DFT results

When the (001) surface of Pb7Se6Te (C2/m) (9.6 Å film) is calculated with DFT (PBEsol), the surface energy γ is 0.33 J/m². We ran HSE06 hybrid DFT on PtPd2Al(101) surface (I4/mcm) (11.1-Å-thick slab) (remark: doubtful: it includes the strain energy of another functional's geometry) and found that its surface energy γ is 1.53 J/m². When Pt2SSe2Te (Pm) is calculated with rVV10, the density of states N(E) averaged over approximately E_F ± 0.4 eV is 0.304 states/eV per atom. We ran r2SCAN+SOC on Pt5Cu2Ga(100) surface (Pbam) (10.7-Å-thick slab) (remark: doubtful: it includes the strain energy of another functional's geometry) and found that its surface energy γ is 1.95 J/m². We ran r2SCAN meta-GGA on Nb2NiSi2 (C2/m) and found that its atomic volume is 14.1 Å^3/atom. When Sc5CO5 (C2/m) is calculated with TM, the density of states N(E) averaged over approximately E_F ± 0.4 eV is 0.182 states/eV per atom. When a neutral Al-site vacancy (9-fold site) in BaAuAl6 (P4/mmm) (32-atom simulation cell) is calculated with MS1, the density of states N(E) averaged over approximately E_F ± 0.4 eV is 0.278 states/eV per atom. We ran r2SCAN0 on a neutral As-on-In antisite in InGa3As4 (Pm) (32-atom cell) and found that its theoretical max. energy gap near E_F is 0.979 eV and its theoretical ε(lowest unoccupied) − ε(highest occupied) is 0.979 eV. In the lab, In0.25Ga0.75As (alloy, F-43m) shows a band gap of 1.18 eV (film, strained on GaAs, optical measurement). We ran BEEF-vdW on the (110) surface of BaCaZn (P4/nmm) (8.1 Å film) and found that its workfunction is 2.81 eV. When a Ga atom occupying an Al lattice site (site 2 of 3) in CoAl5 (P-3m1) (1/20 substitution) is calculated with rVV10, the density of states N(E) averaged over approximately E_F ± 0.4 eV is 0.524 states/eV per atom, the spin polarisation near the Fermi level is -16.01 %, the total spin moment per cell is 2.354 μ_B and the max. atomic spin moment m_s is 0.651 μ_B. When a neutral native Si interstitial in Si7C5Ge2 (Imm2) (28-site supercell, all Δμ = 0 relative to the elemental phases) is calculated with optB88-vdW (remark: doubtful: it includes the strain energy of another functional's geometry), the ΔE_f is 3.36 eV. We ran HSE06 hybrid DFT on BaSr4Ta4O15 (P3m1) (remark: doubtful: the cell and its end members may not have kept one structure) and found that its ΔH_mix relative to Ba5Ta4O15 (P-3m1) and Sr5Ta4O15 (P-3m1) is -3.102 meV atom⁻¹.